When monoclinic I6 Pb2 Pu1 (C2/m) is calculated with HSE, the calculated minimum direct band gap is 0.90 eV. We ran r2SCAN+rVV10 on tetragonal Bi3 In5 (I4/mcm) and found that its partial DOS of In 5s states at E$_{F}$ per eV and In atom is 0.14, its partial DOS of In 5p states at E$_{F}$ per eV and In atom is 0.20, its partial DOS of Bi 6s states at E$_{F}$ per eV and Bi atom is 0.024 and its partial DOS of Bi 6p states at E$_{F}$ per eV and Bi atom is 0.67. We ran r2SCAN+rVV10 on tetragonal Br5 Cs3 I2 Tl2 (I4/mmm) and found that its unscreened plasma energy of the conduction electrons is 2.04 eV, its lowest bare plasma energy over all polarisations is 0.07 eV, its energy of the lowest plasmon mode is 1.20 eV, its interband absorption edge is 1.94 eV, its above-plasmon transparency window width is 0.73 eV and its solar absorptance α$_{s}$ (opaque) is 77 %. We ran r²SCAN on monoclinic Ga3 La1 (C2/m) and found that its V/N is 21.5 Å3/atom. When rhombohedral C4 Fe3 O12 Sr1 (R3) is calculated with r2SCAN+U, the total magnetic moment per atom is 0.00 μ_B/atom. We ran r²SCAN on hexagonal Al1 C2 Si1 Ta4 (P$\bar{6}$m2) and found that its formation energy from the elements is -0.57 eV per atom. When orthorhombic Al1 Mg5 Pd6 (Immm) is calculated with r²SCAN, the 400–700 nm absorption cross section per volume of a sphere in water in the small-particle limit is 36 μm²/μm³ and the 700–1350 nm absorption cross section per volume of a sphere in water in the small-particle limit is 2.4 μm²/μm³. When tetragonal Au2 Hf1 In2 Pd2 Zr1 (P$\bar{4}$m2) is calculated with r²SCAN, the V/N is 18.4 Å3/atom. When tetragonal Mo1 Ni3 Pt12 (P4/mmm) is calculated with r²SCAN, the size of the spin moment per molybdenum atom with spin-orbit interaction included is 0.36 μ_B. When NaIn(TeO3)2 (Pbca) is calculated with r²SCAN, the In 5s PDOS per atom integrated over occupied states is 0.5, the indium 5s band centre (filled states only, valence band top at zero) is -5.43 eV, the In 5p PDOS per atom integrated over occupied states is 0.7, the indium 5p band centre (filled states only, valence band top at zero) is -3.88 eV, the Te 5s PDOS per atom integrated over occupied states is 1.3 and the tellurium 5s band centre (filled states only, valence band top at zero) is -7.98 eV. When orthorhombic Ba1 Li2 Si1 (Pmmn) is calculated with r²SCAN, the worst-axis resistivity scaling figure of merit ρ$_{0}$ × λ is 298 ×10⁻¹⁶ Ω m². When hexagonal Cu2 Y1 Zn3 (P6/mmm) is calculated with r²SCAN, the Y 4d PDOS per atom integrated over occupied states is 2.6, the yttrium 4d band centre (filled states only, Fermi level at zero) is -2.11 eV, the Cu 3d PDOS per atom integrated over occupied states is 9.8, the copper 3d band centre (filled states only, Fermi level at zero) is -3.27 eV, the Zn 3d PDOS per atom integrated over occupied states is 10 and the zinc 3d band centre (filled states only, Fermi level at zero) is -7.45 eV.